Task: estimate the r2SCANh result for Mg₁₁RuW₁₂O₄₈ (P2, no. 3).
Answer: volume per atom 10.8 A^3/atom

Q: What does DFT-r2SCAN give for Zn₁₃AlO₁₄ (P3, no. 143)?
A: The volume per atom is 11.8 A^3/atom.

Q: What does DFT-HSE06 give for AgZnGaS₃ (C222₁, no. 20)?
A: The volume per atom is 21.1 A^3/atom.

Task: estimate the DFT-r2SCAN result for NaSrZnSiC₆ (R3m, no. 160).
Answer: volume per atom 14.4 A^3/atom